Q: What does DFT-r2SCAN give for Dion–Jacobson layered perovskite CsLaNb2O7?
A: The electron effective mass is 0.55 electron masses.

Task: estimate the DFT-PBEsol result for YAlO3 [R32] (under uniaxial strain of -1% in the [0001] direction).
Answer: electron effective mass 0.48 electron masses

Task: estimate the DFT-r2SCAN result for SrPbNd4O8 [Amm2] (remark: doubtful).
Answer: electron effective mass 2.36 electron masses

Task: estimate the DFT-r2SCAN result for ordered Cd0.5Zn0.5S [P3m1].
Answer: electron effective mass 0.18 electron masses